Calculations on Cs3 I2 O1 Rb1 (Immm) with AM05 (remark: without LO-TO splitting) yield a maximum zone-center phonon frequency (no LO-TO splitting) of 215 1/cm. With MACE-MPA-0 (machine-learned potential), we obtain for Fe1 Ni12 Pt3 (P4/mmm) (remark: without LO-TO splitting) a maximum zone-center phonon frequency (no LO-TO splitting) of 251 1/cm.